Sc2PCl3 (#123), +1.5% uniaxial strain along [110] by DFT (PBEsol) → electronic density of states near the Fermi level (within about 0.2 eV) 0.318 states/eV per atom, energy relative to the unstrained structure 1.458 meV per atom, stress along the uniaxial loading direction (positive for tension) 1.512 GPa
AgNiCu2Al4 (#47) by LDA (VWN) → electronic density of states near the Fermi level (within about 0.2 eV) 0.229 states/eV per atom
AgCuAl2 (#187), -0.5% biaxial strain in the (0001) plane by r2SCAN meta-GGA → electronic density of states near the Fermi level (within about 0.2 eV) 0.215 states/eV per atom, energy relative to the unstrained structure 0.588 meV per atom, mean in-plane stress (negative in compression) -1.209 GPa
Pb2CuO3 (#71) by WC → electronic density of states near the Fermi level (within about 0.2 eV) 0.152 states/eV per atom
CdHfBi2 (R-3m), on the lattice of CdTiBi2 by DFT (PBE) → electronic density of states near the Fermi level (within about 0.2 eV) 0.606 states/eV per atom, avg. Fermi velocity v_F 6.416 10⁵ m/s
NbP (#225) by DFT-LDA → electronic density of states near the Fermi level (within about 0.2 eV) 0.760 states/eV per atom, avg. Fermi velocity v_F 6.585 10⁵ m/s
WCu (#51) by DFT (PBE) → electronic density of states near the Fermi level (within about 0.2 eV) 0.604 states/eV per atom, avg. Fermi velocity v_F 4.598 10⁵ m/s
WNI, 2D sheet by MS2 → electronic density of states near the Fermi level (within about 0.2 eV) 0.607 states/eV per atom
cubic BaMoO3 by PW91+U → electronic density of states near the Fermi level (within about 0.2 eV) 0.405 states/eV per atom
BAl3Sb4 (#25), at 3 GPa by r2SCAN meta-GGA → electronic density of states near the Fermi level (within about 0.2 eV) 0.285 states/eV per atom
A15 Nb3Pt (Pm-3n) by PW91 → electronic density of states near the Fermi level (within about 0.2 eV) 1.221 states/eV per atom
WSiO4 (#216) by LAK → electronic density of states near the Fermi level (within about 0.2 eV) 0.942 states/eV per atom
Fe2Co3Ni3 (P-4m2) by DFT (PBE) → electronic density of states near the Fermi level (within about 0.2 eV) 0.742 states/eV per atom, near-E_F spin polarization -57.03 %, highest spin magnetic moment among all atomic sites 2.735 Bohr magnetons
TaMo3N4 (R-3m) by PW91 → electronic density of states near the Fermi level (within about 0.2 eV) 0.668 states/eV per atom
TaAg3 (#221) by rev-vdW-DF2 → electronic density of states near the Fermi level (within about 0.2 eV) 1.891 states/eV per atom
Mo2Rh3 (P-3m1), at 10 GPa by DFT (PBEsol) → electronic density of states near the Fermi level (within about 0.2 eV) 1.259 states/eV per atom
Pd2NiSi6 (#139), on the lattice of Co2NiSi6 by r2SCAN meta-GGA → electronic density of states near the Fermi level (within about 0.2 eV) 0.230 states/eV per atom
CaS3 (Pmm2), at 1 GPa by DFT (PBEsol) (remark: doubtful) → electronic density of states near the Fermi level (within about 0.2 eV) 0.156 states/eV per atom
HfWZn6 (#123) by DFT (PBE) → electronic density of states near the Fermi level (within about 0.2 eV) 0.281 states/eV per atom
alpha-Sn (Fd-3m) by PBEsol+D3(BJ) → electronic density of states near the Fermi level (within about 0.2 eV) 0.049 states/eV per atom
4H-Au (P63/mmc) by DFT (PBEsol) → electronic density of states near the Fermi level (within about 0.2 eV) 0.295 states/eV per atom, avg. Fermi velocity v_F 12.91 10⁵ m/s
CoCu2Al3 (#42), at 10 GPa by SCAN → electronic density of states near the Fermi level (within about 0.2 eV) 0.379 states/eV per atom
fluorite-type CrH2 by DFT (PBE) (remark: not the ground state; doubtful) → electronic density of states near the Fermi level (within about 0.2 eV) 0.565 states/eV per atom
PtNiSi2 (Pmc21), at 15 GPa by r2SCAN meta-GGA → electronic density of states near the Fermi level (within about 0.2 eV) 0.198 states/eV per atom